{"formula": "trigonal CsKPbF6", "sg": "No. 156", "xc": "DFT (LDA)", "remark": "doubtful: the cell and its end members may not have kept one structure", "mixing energy relative to Cs2PbF6 and K2PbF6 in the P-3m1 structure [meV per atom]": 17.71}